Compound; Space group; Case; Method; Remark; Maximum zone-center phonon frequency (no LO-TO splitting) [cm^-1]; measured
Ruddlesden–Popper O7Sr3Ti2; I4/mmm, no. 139; -; r2SCAN+D3(BJ)-ATM; without LO-TO splitting; 696; -
Au4Ca2GaIn2Zn; C222, no. 21; -; r2SCAN; without LO-TO splitting; 183; -
CrGaMn2; Fm-3m, no. 225; -1.2% (001) biaxial strain; PET-OMat-S (machine-learned potential); without LO-TO splitting; 277; -
Sr3STe2; I4/mmm; -; r2SCAN; without LO-TO splitting; 212; -
Co4Mn3Zn; R-3m, no. 166; -; r2SCAN; without LO-TO splitting; 282; -
As2AuGe; C2/m, no. 12; at a pressure of 5 GPa; PET-OMAD-S (machine-learned potential); without LO-TO splitting; 211; -
NaCl-type InTe; -; +4.5% [001]/[110] shear strain; SevenNet-l3i5 (machine-learned potential); without LO-TO splitting; 89; -
KRb3Pt2H4; P-4m2; -1.6% uniaxial strain along [100]; PBEsol; without LO-TO splitting; 2007; -
O3SiSr; R-3, no. 148; -; r2SCAN; without LO-TO splitting; 795; -
S; Cmcm; at 8 GPa; HSE06+D3; without LO-TO splitting; 794; S (orthorhombic (rhombic), Fddd) at ambient pressure: highest zone-centre phonon = 477 cm⁻¹ (100 K, Raman-active Ag internal mode, Raman scattering)
Ta4Ti; R-3m, no. 166; -; PBEsol; without LO-TO splitting; 192; -
Ga7As6Sb; R3m; -; r2SCAN; without LO-TO splitting; 277; -
W3Ge5As; C2; on the lattice of Ta3Ge5As; PBEsol; without LO-TO splitting; 247; -
Hf2PtSe6; P-3m1, no. 164; -; optB88-vdW; without LO-TO splitting; 229; -
Al5Ni; P-3m1, no. 164; -; HSE06; without LO-TO splitting; 346; -
As4Ga3In4P3; R3m, no. 160; uniaxial strain ∥ [0001]: +3%; PBEsol; without LO-TO splitting; 338; -